Simulation summary

* LaNi2 (space group I41/amd): r²SCAN electric field gradient Vzz at La 5.30 ×10²¹ V/m², η of the EFG at La 0.00, magnitude of e²qQ/h at the La site 26.4 MHz, highest ν_NQR(La) 5.66 MHz, electric field gradient Vzz at Ni 1.21 ×10²¹ V/m², η of the EFG at Ni 0.09
* SrCa2I6 (space group C2/m): r²SCAN+rVV10 magnitude of e²qQ/h at the Ca site 0.312 MHz, highest ν_NQR(Ca) 0.067 MHz
* Cs4TlBr5 (space group I4): r²SCAN+rVV10 centre of gravity of the occupied Br 4p states with respect to the top of the valence band -0.99 eV
* Cs3Na2YF9 (space group P-3m1): HSE computed band gap Eg 0.00 eV